Calculated properties

r2SCAN run on NiBi2 in C2/m, +2.4% uniaxial strain along [001] (remark: without LO-TO splitting) finished: highest optical phonon frequency at Γ = 216 cm⁻¹